Relaxed structures from a DFT study of these cases:
- C on Ga's site with added H near the interface of Si3N4 on the polar faces of GaN
- C on Ga's site near the interface of Si3N4 on the polar faces of GaN

They can include metastable forms and reference structures, such as a clean host or a free molecule. Learned potentials proposed many of the starting structures, and made any amorphous part.

A periodic cell (CGa74H22N146Si50), relaxed in r2SCAN:
293
Lattice="11.4786 0 0 -0.4415 11.4701 0 -0.2932 -0.2245 23.9293" pbc="T T T"
H 7.218 10.284 0.02
N 10.152 1.222 0.442
N 0.023 6.617 0.545
N 9.177 4.395 0.684
N 1.67 0.415 0.835
N 6.982 1.949 0.798
N 3.831 2.699 0.842
N 0.756 3.551 0.836
N 6.125 4.967 0.772
N 2.148 8.841 0.835
N 10.521 9.62 0.787
N 4.293 11.077 0.777
N 3.042 5.758 0.866
N 8.29 7.34 0.925
N 5.247 8.063 0.895
N 7.402 10.387 1.008
Ga 8.727 2.482 1.253
Ga 9.216 10.957 1.319
Ga 0.39 1.662 1.365
Ga 5.681 3.154 1.413
Ga 10.943 4.857 1.423
Ga 4.736 6.244 1.417
Ga 1.77 7.012 1.375
Ga 10.12 7.823 1.353
Ga 0.822 10.168 1.393
Ga 6.516 0.257 1.454
Ga 3.354 0.884 1.455
Ga 2.572 4.067 1.474
Ga 7.837 5.544 1.467
Ga 3.897 9.325 1.491
Ga 6.982 8.597 1.561
N 0.33 1.709 3.344
N 8.774 2.473 3.272
N 10.947 4.801 3.341
N 10.081 7.818 3.314
N 9.194 10.91 3.302
N 6.504 0.17 3.405
N 3.439 0.918 3.408
N 5.626 3.229 3.371
N 2.545 3.971 3.412
N 7.852 5.52 3.384
N 4.788 6.288 3.384
N 1.668 7.063 3.358
N 3.878 9.339 3.411
N 0.783 10.096 3.366
N 6.976 8.586 3.465
Ga 1.65 0.416 4.009
Ga 10.066 1.204 4.007
Ga 6.987 1.97 3.965
Ga 3.871 2.701 4.039
Ga 0.778 3.474 4.008
Ga 9.189 4.234 3.983
Ga 6.073 4.999 4.018
Ga 2.997 5.776 3.99
Ga -0.078 6.571 4.023
Ga 8.325 7.306 4.021
Ga 2.089 8.837 4.032
Ga 10.501 9.617 3.988
Ga 7.43 10.403 4.013
Ga 5.197 8.056 4.054
Ga 4.311 11.131 4.06
N 6.971 1.955 5.934
N 9.184 4.228 5.93
N 2.985 5.76 5.949
N 1.638 0.402 5.987
N 10.057 1.175 5.976
N 3.858 2.694 5.99
N 0.774 3.458 5.962
N 6.072 4.988 5.956
N -0.1 6.539 5.965
N 8.304 7.302 5.961
N 5.18 8.059 5.986
N 2.082 8.844 5.982
N 10.483 9.602 5.95
N 7.416 10.385 5.965
N 4.296 11.125 6.002
Ga 7.844 5.499 6.547
Ga 6.511 0.179 6.596
Ga 3.391 0.918 6.645
Ga 8.727 2.451 6.596
Ga 5.628 3.202 6.599
Ga 2.535 3.98 6.615
Ga 10.949 4.742 6.599
Ga 4.746 6.258 6.597
Ga 1.68 7.045 6.601
Ga 10.069 7.828 6.613
Ga 6.958 8.591 6.561
Ga 3.849 9.336 6.617
Ga 9.178 10.862 6.641
Ga 0.341 1.685 6.657
Ga 0.749 10.098 6.668
N 8.716 2.447 8.55
N 10.959 4.728 8.536
N 7.829 5.494 8.478
N 4.752 6.239 8.541
N 1.697 7.045 8.526
N 6.941 8.593 8.499
N 6.477 0.172 8.552
N 3.359 0.903 8.606
N 0.342 1.661 8.637
N 5.606 3.187 8.552
N 2.527 3.966 8.572
N 10.055 7.825 8.561
N 3.843 9.32 8.554
N 9.162 10.842 8.617
N 0.715 10.06 8.667
Ga 8.269 7.29 9.045
Ga 9.179 4.259 9.123
Ga 5.184 8.036 9.122
Ga 10.035 1.172 9.221
Ga 6.947 1.946 9.194
Ga 3.834 2.689 9.23
Ga 6.083 4.965 9.156
Ga 2.976 5.75 9.206
Ga -0.071 6.542 9.182
Ga 2.091 8.803 9.246
Ga 7.36 10.372 9.17
Ga 4.256 11.102 9.187
Ga 0.787 3.457 9.278
Ga 1.627 0.346 9.355
Ga 10.429 9.556 9.378
N 9.19 4.32 11.05
N 0.022 6.532 11.031
N 8.182 7.287 10.95
N 6.12 4.928 11.116
N 3.034 5.73 11.147
N 5.235 7.998 11.056
N 7.247 10.418 11.121
N 4.192 11.064 11.128
N 9.99 1.196 11.164
N 6.955 1.951 11.166
N 3.837 2.675 11.186
H 9.132 7.522 11.239
N 2.191 8.76 11.19
N 0.794 3.424 11.285
N 1.605 0.252 11.355
N 9.957 9.509 11.466
Ga 10.972 4.872 11.634
Ga 6.963 8.6 11.642
Ga 6.354 0.176 11.718
Ga 8.74 2.572 11.706
Ga 7.847 5.563 11.703
Ga 4.796 6.215 11.704
Ga 3.947 9.233 11.737
Ga 5.604 3.177 11.768
Ga 1.674 6.983 11.78
Ga 3.384 0.891 11.902
Ga 0.288 1.612 11.905
Ga 2.574 4.003 11.926
Ga 8.874 11.038 11.906
Ga 1.032 9.884 12.245
C 10.698 8.933 12.435
H 0.111 1.476 13.447
N 10.183 8.121 13.441
H 3.678 1.097 13.467
N 7.015 8.37 13.545
N 6.078 0.047 13.57
N 8.937 3.038 13.555
N 10.839 5.316 13.586
N 8.239 5.938 13.578
N 5.097 6.1 13.6
N 1.516 7.167 13.739
N 2.975 4.302 13.796
N 4.15 8.67 13.751
N 8.998 0.043 13.928
N 5.57 3.14 13.866
H 6.554 3.373 14.048
H 0.048 4.674 14.02
Si 8.475 7.59 14.024
Si 9.213 4.669 14.075
H 4.359 9.619 14.099
N 1.78 9.847 14.092
Si -0.094 6.934 14.212
Si 5.57 7.615 14.184
H 0.456 2.705 14.407
Si 4.58 4.666 14.354
H 9.315 11.02 14.446
Si 2.512 8.335 14.525
Si 5.588 1.371 14.604
Si 6.945 11.233 14.624
Si 8.83 1.787 14.712
N 0.569 3.436 15.116
N 7.258 1.427 15.287
Si 2.199 3.925 15.259
Si 0.994 10.621 15.309
N 1.555 0.837 15.518
N 9.235 4.383 15.735
N 8.577 7.999 15.747
N 10.745 10.643 15.672
N 4.674 0.484 15.938
N 10.117 1.862 15.887
N 3.394 2.762 15.854
N 5.779 7.662 15.9
N 6.608 10.214 15.922
N -0.345 6.869 15.96
Si 10.639 3.488 16.147
N 4.731 4.857 16.087
N 2.883 8.027 16.206
Si -0.081 0.819 16.257
Si 3.046 1.206 16.3
H 9.109 5.165 16.366
N 1.976 5.277 16.386
Si 7.107 8.639 16.406
Si 9.852 7.649 16.858
Si 4.462 7.931 16.919
Si 5.298 10.886 16.933
Si 4.561 3.37 16.99
N 1.357 10.058 16.951
H 6.448 2.095 17.07
Si 0.523 5.79 17.122
Si 3.469 5.421 17.199
Si -0.307 10.227 17.312
N 4.31 9.579 17.55
N -0.383 4.242 17.587
Si 2.574 9.162 17.627
N 5.721 2.391 17.728
H 6.834 6.058 17.803
N 2.612 1.381 17.94
N 10.344 8.946 17.936
N -0.126 0.346 17.988
N 9.417 6.476 18.03
N 4.124 6.701 18.11
N 7.151 8.786 18.127
N 6.887 0.144 18.174
N 3.511 4.028 18.2
H 2.081 0.632 18.357
N 0.629 6.774 18.564
H 8.753 2.16 18.669
Si 7.954 6.011 18.756
Si 2.692 2.757 18.944
Si 7.408 10.38 18.874
Si 10.085 3.905 19.031
N 9.669 2.227 19.107
Si 5.942 1.294 19.154
N 8.377 4.45 19.313
Si 10.584 6.534 19.335
N 2.148 8.846 19.349
Si 10.387 0.706 19.411
N 9.009 10.69 19.498
Si 10.135 9.311 19.64
Si 6.533 8.139 19.698
Si 4.306 6.284 19.831
N 5.001 -0.049 19.947
Si 1.623 7.273 19.944
N 1.31 3.039 19.964
N 3.831 2.317 20.127
N 10.947 5.002 20.051
N 5.448 4.91 20.177
N 7.524 6.868 20.216
N 2.584 5.869 20.268
N 9.916 7.778 20.297
N 4.929 7.935 20.268
N 6.665 9.764 20.301
N 6.429 2.492 20.369
Si 7.133 4.068 20.426
N 2.165 0.325 20.505
Si 1.135 4.663 20.611
N -0.002 9.895 20.592
Si 1.745 10.069 20.585
Si 3.797 0.753 20.793
Si 4.92 3.374 20.767
Si 4.805 9.744 20.798
N 11.007 0.943 21.129
Si 1.148 1.603 21.052
H -0.36 10.713 21.105
Si 8.713 7.372 21.455
H 0.176 8.233 21.523
N 0.714 7.368 21.562
N 3.161 9.879 21.673
Si 7.279 10.097 21.909
N 8.377 0.287 22.134
N 7.373 4.317 22.171
N 0.776 4.827 22.317
N 8.222 8.745 22.304
N 4.529 3.636 22.422
N 9.555 6.026 22.352
N 5.551 10.154 22.397
H 7.576 0.821 22.494
N 4.094 0.94 22.472
Si 9.813 1.258 22.499
N 1.687 2.302 22.537
N 10.127 3.033 22.518
H 5.502 6.121 22.58
Si -0.159 6.236 22.65
Si 8.975 4.396 22.839
Si 0.387 3.348 23.043
Si 5.795 4.722 22.953
Si 4.065 10.826 22.957
Si 3.437 2.402 23.05
H 1.908 8.612 23.742
H 10.154 9.379 23.695
H 7.944 7.259 23.843
H 4.991 7.888 23.805

A periodic cell (CGa74H22N146Si50, charge +1, net moment 1 μB), relaxed in r2SCAN:
293
Lattice="11.4786 0 0 -0.4415 11.4701 0 -0.2932 -0.2245 23.9293" pbc="T T T"
H 7.226 10.301 0.019
N 10.151 1.222 0.439
N 0.022 6.618 0.542
N 9.175 4.393 0.681
N 1.677 0.42 0.84
N 6.982 1.956 0.79
N 3.83 2.704 0.838
N 0.754 3.555 0.833
N 6.122 4.97 0.763
N 2.157 8.847 0.823
N 10.528 9.624 0.779
N 4.293 11.083 0.778
N 3.049 5.762 0.855
N 8.294 7.343 0.922
N 5.252 8.067 0.882
N 7.406 10.396 1.007
Ga 8.726 2.488 1.24
Ga 0.393 1.669 1.349
Ga 10.124 7.828 1.339
Ga 9.222 10.962 1.306
Ga 6.517 0.266 1.441
Ga 3.364 0.892 1.448
Ga 5.681 3.161 1.403
Ga 10.941 4.86 1.41
Ga 4.741 6.25 1.405
Ga 1.778 7.017 1.351
Ga 0.831 10.171 1.377
Ga 2.574 4.074 1.46
Ga 7.835 5.546 1.451
Ga 6.985 8.603 1.542
Ga 3.908 9.328 1.481
N 0.344 1.728 3.328
N 8.782 2.489 3.261
N 10.955 4.812 3.329
N 1.686 7.074 3.337
N 10.093 7.83 3.307
N 9.207 10.923 3.295
N 6.517 0.186 3.396
N 3.462 0.935 3.401
N 5.641 3.244 3.365
N 2.559 3.987 3.402
N 7.861 5.53 3.371
N 4.803 6.303 3.376
N 6.985 8.599 3.449
N 3.899 9.352 3.402
N 0.802 10.109 3.359
Ga 1.671 0.442 3.969
Ga 10.08 1.228 3.974
Ga 7 1.983 3.953
Ga 3.889 2.721 4.023
Ga 0.793 3.493 3.989
Ga 9.199 4.25 3.969
Ga 6.086 5.013 4.008
Ga 3.014 5.79 3.973
Ga -0.056 6.578 3.989
Ga 8.329 7.315 3.99
Ga 5.214 8.068 4.046
Ga 2.115 8.843 4
Ga 10.517 9.63 3.959
Ga 7.435 10.413 3.983
Ga 4.33 11.144 4.049
N 10.082 1.214 5.945
N 6.995 1.97 5.929
N 0.8 3.486 5.947
N 9.203 4.253 5.922
N 3.009 5.787 5.939
N -0.065 6.548 5.934
N 8.311 7.317 5.934
N 10.513 9.623 5.948
N 7.429 10.398 5.942
N 1.677 0.448 5.951
N 3.887 2.726 5.977
N 6.094 5.011 5.951
N 5.21 8.079 5.984
N 2.126 8.854 5.952
N 4.327 11.144 5.998
Ga 7.863 5.519 6.541
Ga 10.083 7.807 6.519
Ga 9.178 10.915 6.549
Ga 6.541 0.196 6.594
Ga 3.435 0.953 6.619
Ga 0.367 1.717 6.623
Ga 8.749 2.478 6.583
Ga 5.658 3.226 6.586
Ga 2.562 4.009 6.597
Ga 10.97 4.761 6.581
Ga 4.768 6.28 6.591
Ga 1.703 7.066 6.585
Ga 6.984 8.61 6.557
Ga 3.884 9.355 6.608
Ga 0.828 10.14 6.558
N 8.751 2.467 8.541
N 5.652 3.215 8.541
N 10.979 4.759 8.523
N 7.86 5.527 8.48
N 4.777 6.272 8.541
N 1.71 7.082 8.52
N 10.078 7.814 8.485
N 6.982 8.618 8.508
N 6.537 0.177 8.562
N 3.425 0.947 8.58
N 0.373 1.702 8.603
N 2.56 4.006 8.558
N 3.874 9.345 8.553
N 0.812 10.13 8.579
N 9.189 10.894 8.554
Ga 10.516 9.595 8.845
Ga 9.202 4.279 9.118
Ga 6.11 4.995 9.149
Ga 8.298 7.315 9.057
Ga 5.216 8.065 9.127
Ga 10.079 1.209 9.213
Ga 6.981 1.965 9.189
Ga 3.879 2.739 9.212
Ga 2.997 5.79 9.204
Ga -0.045 6.56 9.177
Ga 2.123 8.833 9.235
Ga 7.422 10.382 9.196
Ga 4.305 11.129 9.176
Ga 1.689 0.432 9.293
Ga 0.819 3.5 9.25
N 9.2 4.327 11.047
N -0.034 6.59 11.034
N 8.271 7.334 10.977
N 6.14 4.974 11.108
N 3.014 5.809 11.148
N 5.254 8.039 11.067
N 4.268 11.087 11.117
N 10.052 1.214 11.156
N 6.988 1.955 11.161
N 3.888 2.757 11.167
N 0.819 3.496 11.249
N 2.134 8.847 11.196
N 7.427 10.4 11.171
N 1.711 0.418 11.276
H 9.247 7.487 11.251
Ga 10.971 4.9 11.624
Ga 6.452 0.161 11.726
Ga 8.769 2.569 11.701
Ga 7.869 5.583 11.699
Ga 4.794 6.244 11.704
Ga 6.992 8.598 11.688
Ga 3.938 9.266 11.743
Ga 5.657 3.213 11.772
Ga 1.618 7.051 11.791
Ga 3.492 0.978 11.858
Ga 0.344 1.704 11.874
Ga 2.589 4.062 11.918
Ga 9.018 11.088 12.032
Ga 1.058 10.152 12.137
N 10.522 9.826 12.154
C 10.635 8.758 12.855
H 3.763 1.13 13.448
H 0.187 1.49 13.407
N 6.092 0.02 13.562
N 8.926 2.978 13.557
N 10.816 5.211 13.588
N 8.168 5.839 13.605
N 5.043 6.097 13.601
N 10.06 7.889 13.631
N 6.976 8.308 13.577
N 4.086 8.677 13.745
N 2.949 4.283 13.798
N 1.452 7.13 13.756
N 5.565 3.142 13.856
N 8.987 0.044 13.993
H 0.001 4.528 14.001
N 1.665 9.836 14.024
H 6.539 3.376 14.081
Si 9.179 4.593 14.084
Si 8.355 7.457 14.141
H 4.295 9.618 14.116
Si 5.497 7.609 14.198
Si -0.118 6.77 14.29
Si 4.554 4.652 14.355
H 0.447 2.65 14.454
Si 2.435 8.333 14.508
H 9.301 11.023 14.527
Si 5.551 1.348 14.583
Si 8.797 1.765 14.749
Si 6.926 11.221 14.66
N 0.55 3.398 15.145
N 7.214 1.415 15.306
Si 2.179 3.899 15.266
Si 0.929 10.603 15.289
N 1.516 0.812 15.518
N 9.21 4.335 15.747
N 10.688 10.626 15.675
N 3.374 2.732 15.845
N 8.494 7.897 15.826
N 4.639 0.447 15.917
N 10.088 1.839 15.918
N 5.714 7.65 15.907
N 6.58 10.184 15.937
N -0.384 6.78 16.01
N 4.707 4.831 16.086
Si 10.619 3.456 16.179
N 2.826 8.027 16.188
Si -0.113 0.796 16.283
Si 3.015 1.177 16.296
H 9.047 5.11 16.378
N 1.95 5.25 16.396
Si 7.046 8.604 16.445
Si 9.812 7.586 16.9
Si 4.397 7.917 16.919
N 1.302 10.024 16.921
Si 5.261 10.864 16.939
Si 4.539 3.34 16.988
H 6.417 2.057 17.07
Si 3.447 5.392 17.204
Si 0.504 5.736 17.169
Si -0.356 10.191 17.309
N 4.259 9.565 17.548
N 11.074 4.202 17.618
Si 2.523 9.153 17.624
N 5.69 2.355 17.727
H 6.81 6.035 17.829
N 2.581 1.354 17.935
N 10.306 8.908 17.94
N -0.153 0.309 18.001
N 9.393 6.428 18.075
N 4.077 6.686 18.109
N 6.853 0.117 18.18
N 3.489 3.999 18.196
N 7.099 8.76 18.153
H 2.043 0.61 18.352
N 0.603 6.741 18.589
H 8.729 2.131 18.676
Si 7.923 5.981 18.79
Si 2.668 2.73 18.943
Si 7.372 10.356 18.888
N 9.64 2.195 19.122
Si 10.058 3.874 19.06
Si 5.91 1.269 19.16
N 8.353 4.417 19.333
N 2.111 8.834 19.347
Si 10.359 0.676 19.424
Si 10.562 6.502 19.371
N 8.98 10.662 19.505
Si 10.108 9.286 19.65
Si 6.503 8.116 19.723
Si 4.279 6.264 19.834
N 4.973 -0.076 19.952
N 1.293 3.019 19.968
Si 1.603 7.256 19.953
N 3.813 2.292 20.12
N 10.925 4.97 20.075
N 5.427 4.89 20.17
N 7.497 6.848 20.243
N 2.564 5.849 20.274
N 9.894 7.758 20.314
N 4.896 7.913 20.277
N 6.638 9.744 20.318
N 6.401 2.464 20.375
Si 7.112 4.031 20.438
N 2.139 0.308 20.507
Si 1.122 4.643 20.618
N -0.029 9.878 20.599
Si 1.717 10.053 20.591
Si 3.772 0.731 20.796
Si 4.895 3.356 20.761
Si 4.778 9.726 20.807
N 10.986 0.924 21.135
Si 1.127 1.586 21.056
H -0.389 10.693 21.113
Si 8.691 7.359 21.471
H 0.16 8.223 21.525
N 0.699 7.357 21.565
N 3.135 9.865 21.681
Si 7.257 10.084 21.919
N 8.358 0.276 22.141
N 7.358 4.296 22.174
N 0.768 4.819 22.324
N 8.203 8.735 22.319
N 4.51 3.628 22.416
N 9.541 6.015 22.361
N 5.527 10.138 22.406
H 7.555 0.818 22.483
N 4.074 0.93 22.472
Si 9.797 1.248 22.497
N 1.67 2.289 22.538
N 10.115 3.023 22.516
H 5.489 6.113 22.565
Si -0.17 6.226 22.65
Si 8.963 4.385 22.835
Si 5.78 4.715 22.943
Si 3.422 2.396 23.046
Si 0.375 3.34 23.041
Si 4.047 10.819 22.959
H 1.921 8.624 23.73
H 10.162 9.384 23.687
H 7.948 7.268 23.839
H 4.994 7.895 23.791

A periodic cell (CGa74H22N146Si50, charge -1, net moment 1 μB), relaxed in r2SCAN:
293
Lattice="11.4786 0 0 -0.4415 11.4701 0 -0.2932 -0.2245 23.9293" pbc="T T T"
H 7.209 10.289 0.017
N 10.151 1.22 0.441
N 0.023 6.614 0.542
N 9.175 4.392 0.682
N 1.669 0.413 0.829
N 6.98 1.947 0.794
N 3.83 2.697 0.84
N 0.755 3.549 0.833
N 6.124 4.965 0.769
N 2.147 8.84 0.83
N 10.52 9.618 0.782
N 4.291 11.075 0.776
N 3.041 5.756 0.86
N 8.288 7.339 0.92
N 5.244 8.062 0.891
N 7.399 10.387 1.004
Ga 8.725 2.479 1.254
Ga 10.119 7.822 1.35
Ga 9.214 10.955 1.318
Ga 0.389 1.66 1.365
Ga 5.68 3.152 1.413
Ga 10.942 4.854 1.421
Ga 4.734 6.242 1.417
Ga 1.77 7.011 1.373
Ga 0.821 10.166 1.391
Ga 6.514 0.257 1.456
Ga 3.352 0.883 1.456
Ga 2.572 4.066 1.472
Ga 7.836 5.543 1.464
Ga 3.895 9.323 1.491
Ga 6.98 8.597 1.557
N 0.328 1.708 3.34
N 8.772 2.472 3.268
N 10.945 4.8 3.336
N 10.079 7.817 3.308
N 9.192 10.91 3.296
N 6.501 0.171 3.403
N 3.437 0.919 3.406
N 5.623 3.23 3.369
N 2.544 3.973 3.409
N 7.849 5.519 3.378
N 4.786 6.289 3.381
N 1.668 7.064 3.351
N 3.876 9.34 3.408
N 0.781 10.096 3.36
N 6.972 8.587 3.458
Ga 1.647 0.415 4.013
Ga 10.064 1.204 4.008
Ga 6.984 1.97 3.968
Ga 3.869 2.701 4.041
Ga 0.777 3.474 4.009
Ga 9.187 4.235 3.982
Ga 6.071 5 4.02
Ga 2.995 5.777 3.993
Ga -0.078 6.57 4.02
Ga 8.322 7.306 4.017
Ga 2.086 8.838 4.034
Ga 10.499 9.617 3.988
Ga 7.428 10.402 4.014
Ga 5.194 8.057 4.057
Ga 4.308 11.131 4.063
N 6.967 1.957 5.931
N 9.18 4.231 5.923
N 2.983 5.764 5.948
N 8.297 7.303 5.949
N 10.48 9.602 5.941
N 1.635 0.402 5.984
N 10.054 1.177 5.97
N 3.855 2.697 5.989
N 0.774 3.459 5.957
N 6.068 4.991 5.954
N -0.098 6.538 5.954
N 5.176 8.062 5.984
N 2.078 8.848 5.977
N 7.412 10.386 5.96
N 4.293 11.127 6.001
Ga 6.509 0.18 6.6
Ga 8.726 2.452 6.597
Ga 5.626 3.205 6.604
Ga 2.532 3.985 6.62
Ga 10.946 4.744 6.597
Ga 7.842 5.503 6.551
Ga 4.743 6.262 6.605
Ga 1.677 7.051 6.606
Ga 10.066 7.825 6.607
Ga 6.956 8.592 6.565
Ga 3.843 9.338 6.625
Ga 9.177 10.861 6.648
Ga 3.387 0.92 6.651
Ga 0.339 1.686 6.659
Ga 0.742 10.098 6.682
N 6.473 0.176 8.549
N 8.712 2.453 8.544
N 10.954 4.724 8.527
N 7.825 5.498 8.476
N 4.749 6.246 8.544
N 1.695 7.057 8.526
N 10.052 7.81 8.532
N 6.938 8.594 8.496
N 3.357 0.91 8.605
N 0.342 1.667 8.629
N 5.604 3.194 8.552
N 2.526 3.977 8.573
N 3.837 9.325 8.558
N 9.16 10.844 8.606
N 0.703 10.064 8.662
Ga 9.175 4.264 9.127
Ga 8.274 7.296 9.054
Ga 5.182 8.045 9.133
Ga 10.034 1.172 9.216
Ga 6.945 1.949 9.196
Ga 3.831 2.697 9.233
Ga 6.083 4.973 9.163
Ga 2.969 5.764 9.217
Ga -0.078 6.543 9.177
Ga 7.364 10.375 9.172
Ga 4.253 11.108 9.193
Ga 0.783 3.462 9.28
Ga 2.075 8.819 9.265
Ga 1.619 0.346 9.362
Ga 10.411 9.528 9.428
N 9.184 4.327 11.049
N 0.026 6.517 11.016
N 8.176 7.295 10.954
N 6.122 4.942 11.118
N 5.228 8.013 11.064
N 7.246 10.428 11.114
N 4.192 11.076 11.13
N 9.993 1.226 11.152
N 6.951 1.958 11.164
N 3.84 2.697 11.186
N 3.027 5.757 11.155
H 9.114 7.583 11.248
N 2.165 8.8 11.207
N 0.797 3.437 11.279
N 1.617 0.289 11.355
N 9.953 9.518 11.38
Ga 10.967 4.876 11.638
Ga 6.965 8.613 11.65
Ga 6.361 0.178 11.717
Ga 8.738 2.578 11.705
Ga 7.854 5.58 11.718
Ga 4.793 6.228 11.708
Ga 3.929 9.245 11.746
Ga 5.608 3.19 11.768
Ga 1.647 7.022 11.785
Ga 3.388 0.91 11.898
Ga 0.289 1.629 11.9
Ga 2.57 4.025 11.924
Ga 8.923 11.025 11.856
Ga 0.983 9.936 12.3
C 10.705 9.095 12.498
H 0.105 1.504 13.442
H 3.719 1.117 13.467
N 10.168 8.086 13.462
N 6.079 0.029 13.566
N 8.927 3.03 13.557
N 10.837 5.288 13.585
N 8.229 5.931 13.596
N 5.103 6.095 13.602
N 7.034 8.369 13.552
N 1.498 7.171 13.744
N 2.978 4.298 13.799
N 4.158 8.653 13.756
N 8.999 0.041 13.915
N 5.575 3.137 13.867
H 0.046 4.652 14.017
Si 8.521 7.601 14.021
H 6.56 3.368 14.051
Si 9.207 4.661 14.076
H 4.358 9.603 14.106
N 1.833 9.857 14.122
Si -0.134 6.943 14.18
Si 5.589 7.61 14.182
H 0.46 2.697 14.413
Si 4.585 4.662 14.353
H 9.325 11.005 14.402
Si 2.511 8.324 14.527
Si 5.588 1.356 14.592
Si 6.952 11.215 14.615
Si 8.831 1.768 14.702
N 0.576 3.421 15.13
N 7.257 1.411 15.282
Si 2.201 3.919 15.26
Si 0.998 10.608 15.316
N 1.555 0.827 15.522
N 9.234 4.371 15.739
N 10.75 10.631 15.686
N 8.568 7.98 15.769
N 4.677 0.477 15.939
N 10.115 1.851 15.887
N 3.395 2.755 15.857
N 5.78 7.652 15.903
N 6.612 10.205 15.923
N -0.348 6.852 15.959
Si 10.638 3.477 16.147
N 4.734 4.849 16.089
N 2.883 8.012 16.216
Si -0.082 0.808 16.254
Si 3.048 1.196 16.298
H 9.116 5.161 16.361
N 1.978 5.267 16.393
Si 7.109 8.626 16.407
Si 9.854 7.639 16.855
Si 4.464 7.922 16.917
Si 5.301 10.877 16.925
Si 4.564 3.361 16.987
N 1.362 10.057 16.967
H 6.443 2.079 17.062
Si 0.52 5.787 17.112
Si 3.473 5.414 17.2
Si -0.303 10.22 17.32
N -0.385 4.232 17.589
Si 2.578 9.153 17.626
N 4.314 9.571 17.552
N 5.725 2.383 17.728
H 6.835 6.054 17.808
N 2.619 1.372 17.942
N 10.35 8.936 17.943
N -0.125 0.341 17.995
N 9.42 6.47 18.039
N 4.131 6.692 18.114
N 7.147 8.779 18.133
N 6.891 0.136 18.176
N 3.518 4.021 18.203
H 2.078 0.626 18.352
H 8.765 2.152 18.643
N 0.632 6.762 18.567
Si 7.957 6.007 18.757
Si 2.692 2.75 18.94
Si 7.409 10.371 18.875
Si 10.085 3.899 19.028
Si 5.949 1.286 19.15
N 9.664 2.22 19.114
N 8.376 4.444 19.315
Si 10.587 6.528 19.336
Si 10.386 0.699 19.409
N 2.154 8.837 19.355
N 9.009 10.682 19.504
Si 10.138 9.302 19.641
Si 6.533 8.133 19.699
Si 4.307 6.277 19.83
N 5.003 -0.053 19.95
Si 1.625 7.264 19.941
N 1.309 3.031 19.962
N 3.823 2.315 20.135
N 10.946 4.995 20.054
N 5.45 4.904 20.181
N 7.524 6.862 20.22
N 2.586 5.86 20.271
N 9.92 7.772 20.303
N 4.93 7.929 20.274
N 6.664 9.759 20.304
N 6.426 2.486 20.369
Si 7.132 4.061 20.424
N 2.166 0.318 20.509
Si 1.134 4.656 20.608
N 0 9.888 20.598
Si 1.747 10.06 20.586
Si 3.798 0.749 20.793
Si 4.919 3.368 20.766
Si 4.807 9.739 20.799
Si 1.148 1.597 21.049
N 11.007 0.938 21.131
H -0.357 10.706 21.109
Si 8.714 7.367 21.454
H 0.18 8.227 21.524
N 0.718 7.361 21.565
N 3.163 9.874 21.677
Si 7.28 10.091 21.91
N 8.378 0.282 22.136
N 7.373 4.31 22.17
N 0.776 4.821 22.316
N 8.223 8.74 22.306
N 4.53 3.632 22.422
N 9.555 6.02 22.353
N 5.552 10.15 22.4
H 7.578 0.814 22.5
N 4.095 0.936 22.472
Si 9.814 1.254 22.497
N 1.687 2.297 22.535
N 10.127 3.029 22.517
H 5.502 6.117 22.577
Si -0.158 6.23 22.647
Si 8.974 4.391 22.837
Si 3.436 2.398 23.048
Si 0.387 3.344 23.041
Si 5.795 4.718 22.95
Si 4.065 10.822 22.957
H 1.908 8.611 23.737
H 10.152 9.377 23.69
H 7.942 7.26 23.838
H 4.987 7.887 23.8
